{"compound": "(101) orthorhombic NiHf3Sb7 surface", "space_group": "Pnma, #62", "system": "Sb termination above Sb and Sb", "method": "r2SCAN meta-GGA", "tensile surface stress averaged over directions [N/m]": 0.7}